DFT results

Formula; Symmetry; Case; Theory; Remark; Result
zirconium diboride; No. 191; structure type: AlB2; r2SCAN meta-GGA; -; "Bader charge of B (on the site beside 3 B) -0.81 e; Bader charge of Zr (on the site beside 12 B) 1.62 e"
amorphous GaZnO_x (Ga/Zn = 1/2); -; "Zn atom (neighbours O at 1.91, 1.97, 2.06, 2.10 and 2.47 Å; nearest metal Zn at 2.91 Å; 3.53 Å from the defect) at interstitial H (charge 0; as H on metal; nearest metals Zn at 1.9 Å, Zn at 1.9 Å, Zn at 2.8 Å, Ga at 2.9 Å and Ga at 3.4 Å)"; HSE06 on r²SCAN geometries; "a learned potential made the glass; the structure isn't a minimum in HSE06; this form is never the stable one in HSE06"; "local s spin magnetization inside the PAW sphere -0.001 electrons; atomic p spin population (PAW sphere) 0.000 electrons; l = 2 spin population in the atom's PAW augmentation sphere 0.002 electrons"
(Lu, Ta)-codoped t-Hf0.5Zr0.5O2 (P42/nmc) with dopants on 3.12% and 3.12% of cation sites, respectively; -; σ = 0, single SQS configuration, Hf15Zr15LuTaO64; HSE06 hybrid DFT; not checked against measurements; theoretical band gap (counting any defect levels) 5.64 eV
anatase-phase TiO2 with 1 Ca substituted for Ti and 1 O atom removed in a cell of 8 formula units; -; energetically most favorable arrangement found, no external stress, Cm space group, axes of the anatase parent cell with a ≤ b; r²SCAN+rVV10; "not checked against measurements; the anatase cell is probably only metastable; the cell is polar, so this may be a frozen ferroelectric's response; includes local shifts around the defects"; ionic polarisation (point-charge model, formal valences) 3.6 μC cm⁻²
one oxygen atom incorporated on the cobalt sublattice of CoSi at 4.3 Å below the Co/Si-terminated (100) face; -; off-site relaxation of O; RPBE on rescaled rev-vdW-DF2 geometries; "the same calculation in rev-vdW-DF2 missed its lab check on pure metals; the clean slab may be magnetic"; energy of substituting oxygen from gaseous H2O less H2 for cobalt, with the removed atom going to ferromagnetic solid cobalt 3.43 eV
amorphous SiO2 with 4.1 × 10¹⁴ Si-CH3 groups/cm²; -; etch step (*O)2Si(CH3)2 + HF(g) → (*O)SiF(CH3)2 + *OH (HF breaking the Si-O back bond), at the silicon atom that originally has 1.64 and 1.65 Å Si-O bonds and 1.84 and 1.85 Å Si-C bonds, losing the 1.65 Å bond, 1.45 nm² per cell; transition-state theory on HSE06-D3(BJ)//r²SCAN+rVV10; "r2SCAN+rVV10 missed its lab check on barriers; may include the release of crowding strain; one patch of a glass that a learned potential made; one site of one small amorphous model"; "log10 of the elementary-step rate per free surface site in s⁻¹ from the gas at p = 1 Torr and T = 25 °C -14.9; log10 of the elementary-step rate per free surface site in s⁻¹ from the gas at p = 1 Torr and T = 250 °C -7.5; log10 of the elementary-step rate per free surface site in s⁻¹ from the gas at p = 1 Torr and T = 600 °C -3.4; log10(k/s⁻¹) for barrier crossing from the adsorbed state at 25 °C -11.8; log10(k/s⁻¹) for barrier crossing from the adsorbed state at 250 °C -1.8; log10(k/s⁻¹) for barrier crossing from the adsorbed state at 600 °C 3.5"
Si(001)-(2×1):H surface, apart from the reacting sites; -; "reaction SiCl2(g) → SiCl2* (addition to dangling bonds; the Si atom bridges the two sites) at the two atoms of one dimer (bare Si and bare Si), periodic surface cell, 2.36 nm²"; HSE06-D3(BJ)//r²SCAN+rVV10 with a CCSD(T) cluster correction; not checked against measurements; product energy referenced to the separated reactants -2.63 eV
bare, unpassivated (10-10) AlN; -; Hf atom (bonded to 4 Cl, and to 2 N of the surface) of intact adsorbed HfCl4, adsorbed at a surface density of 1.08 × 10¹⁴ per cm²; r²SCAN on r²SCAN+rVV10 geometries; less sure, as electrons probably drifted into a level that the hole pulls down; "Hf Bader charge (core-hole state, incl. hole charge) 2.30 e; adsorbate's uptake of Bader electrons in response to core ionisation (overstates the charge transfer) 0.63"